When an O vacancy with 2 added H atoms near the amorphous Al2O3/bixbyite In2O3(001) interface (2.4 Å into the bixbyite In2O3 from interface 1) is calculated with HSE06 (remark: one site in one model; not checked against measurements), the E_bind(2 H) referenced to free atoms, positive for binding, q = +2 for both initial and final states is 5.23 eV, the E_bind(2 H) referenced to free atoms, positive for binding, q = 0 for both initial and final states is 3.98 eV and the binding energy (positive if bound) relative to 2 free H atoms (Fermi level at the CBM of bixbyite In2O3) is 5.23 eV.
When an O vacancy with added 2 H near the interface of amorphous Al2O3 on amorphous InGaZn4O7 (0.2 Å into the amorphous InGaZn4O7 from interface 2) is calculated with r²SCAN (remark: one site in one model; includes a wider rearrangement of the stack; not checked against measurements), the E_bind(2 H) referenced to free atoms, positive for binding, q = +1 for both initial and final states is 4.58 eV and the E_bind(2 H) referenced to free atoms, positive for binding, q = 0 for both initial and final states is 4.67 eV.